## reidite (ZrSiO4) [I41/a]
DFT (PBEsol) results
isotropic shear modulus μ (Hill approximation): 110.0 GPa
VRH Young's modulus: 286.8 GPa
elastic stiffness constant C11: 436.9 GPa
elastic stiffness constant C12: 193.3 GPa
elastic stiffness constant C13: 153.8 GPa
elastic stiffness constant C33: 342.2 GPa
expt.: ZrSiO4 (zircon, I41/amd): shear modulus = 109 GPa (single crystal, 298 K, isotropic average, nonmetamict), Young's modulus = 165 GPa (ceramic, 298 K)

## La5AgZn4 [P4/mmm]
PET-OMat-S (machine-learned potential) results
isotropic shear modulus μ (Hill approximation): 19.16 GPa
VRH Young's modulus: 50.22 GPa
elastic stiffness constant C11: 59.16 GPa
elastic stiffness constant C12: 38.53 GPa
elastic stiffness constant C13: 37.52 GPa
elastic stiffness constant C33: 53.35 GPa